r2SCAN+rVV10 predicts that MoWSe4 (P-6m2, hexagonal) has a shear modulus of elasticity of 35 GPa and a Young's modulus of 85 GPa. r2SCAN+rVV10 predicts that Cs2MgTe2 (Ibam) has a shear modulus of elasticity of 5 GPa and a Young's modulus of 13 GPa. DFT-r2SCAN predicts that NiCuTe2 (P-3m1, trigonal) has a shear modulus of elasticity of 28.1 GPa and a Young's modulus of 76.5 GPa. DFT-r2SCAN gives Al12BaO19 (P6_3mc, hexagonal) a shear modulus of elasticity of 128 GPa and a Young's modulus of 318 GPa.